DFT results

amorphous InGaZnO4 with a low mass density of 5.24 g cm⁻³, O atom (bonded to 1 In, 1 Ga and 1 Zn; 2.89 Å from the defect) at interstitial H (charge -1; as H on metal; nearest metals In at 1.9 Å, In at 2.1 Å, Ga at 3.1 Å, Ga at 3.1 Å and Zn at 3.4 Å) / r²SCAN (remark: such values missed their lab check; a learned potential made the glass; usually not the lowest form at this charge) / ¹⁷O quadrupolar coupling constant C_Q: 4.25 MHz / asymmetry parameter η of the electric field gradient tensor: 0.63
α-cristobalite SiO2(101) with 4.9 single silanols per nm², C atom (in C2H7HfO2; bonded to 3 H and O; one of 2 alike) of the adsorbed product of the step O-Hf(OMe)3* → O-HfH(OMe)2* + H2C=O (earlier: Hf(OMe)4 monomer binds at O-H and loses OMe as MeOH), coverage 0.61 per nm² / r2SCAN ΔSCF on r2SCAN+rVV10 geometries (remark: its lab check passed, but had no case like this; the product may have lower forms) / binding energy Eb of the carbon 1s level with respect to the vacuum level of the surface without adsorbates (calibrated to one measured line): 291.81 eV